DFT results

Formula, Case, Functional, Remark, Result
monoclinic HfO2(-111) fluorinated to 18.3 F atoms/nm², "surface Hf atom (bonded to 3 O and 4 F, and to O of the adsorbate; 2.1 Å below the adsorbate-free surface's top heavy atom) beside intact adsorbed iPrOH, coverage 0.76 per nm²", HSE06 ΔSCF on r²SCAN+rVV10 geometries, "its lab check passed, but had no case like this; the surface is metastable, as it has a lower form; a bond of the surface opens; less sure for a transition metal in a compound", E_B(Hf 4f7/2) − E_B(substrate Hf 4f7/2) 1.02 eV
hydroxylated (0001) surface of hexagonal La2O3 with 10.0 OH groups per nm², "Hf atom (in Cl3Hf; bonded to 3 Cl, and to 3 O of the surface) of the adsorbed product of the step O-H* + HfCl4 → O-HfCl3* + HCl, coverage 0.83 per nm²", PBEsol ΔSCF on r²SCAN+rVV10 geometries, "not checked against measurements; one of several forms of this termination; the surface is metastable, as it has a lower form; the product may have lower forms; a little less sure, as it converged slowly; less sure for a transition metal in a compound", Hf 4f7/2 CLS relative to Hf coordinated to 4 Cl in an isolated HfCl4 molecule -4.03 eV